Within r2SCAN, HfCoPdAl [F-43m] is found to have a cell volume per atom of 15.2 Å³ per atom.
Y3RuSi2 [Pnma] was studied in r2SCAN, where its cell volume per atom equals 22.6 Å³ per atom.
Within r2SCAN, La3ZnSi [P-1] is found to have a cell volume per atom of 29.4 Å³ per atom.
ordered Hf1.5Ti0.5Zn [P4/mmm] was studied in r2SCAN, where its cell volume per atom equals 18.6 Å³ per atom.
Rb2ZrBr2Cl4 [I4/mmm] was studied in r2SCAN+rVV10, where its cell volume per atom equals 29.9 Å³ per atom.
Within r2SCAN+rVV10, ordered Cs0.5Rb0.5CuS [P2_1/m] is found to have a cell volume per atom of 30.8 Å³ per atom.
TlAgS3 [Pnma] was studied in r2SCAN+rVV10, where its cell volume per atom equals 23.8 Å³ per atom.
Co2Pd9Au [P4/mmm] was studied in r2SCAN, where its cell volume per atom equals 14.7 Å³ per atom.
Zr2TiZn [P4/mmm] was studied in r2SCAN, where its cell volume per atom equals 19.2 Å³ per atom.
Within r2SCAN+rVV10, calcium selenite [P2_1/c] is found to have a cell volume per atom of 16.2 Å³ per atom.
Within r2SCAN, V2NiPt9 [P4/mmm] is found to have a cell volume per atom of 14.6 Å³ per atom.
Fr3PaSe8 [I-42m] was studied in r2SCAN+rVV10, where its cell volume per atom equals 36.8 Å³ per atom.